Calculated properties

| formula | space group | functional | BEEF-vdW ensemble uncertainty in the N adsorption energy [eV] |
|---|---|---|---|
| Th$_4$Si$_3$S (100) surface | I4/mmm, no. 139 | the study of adsorption in BEEF-vdW (on RPBE's structures) | 0.31 |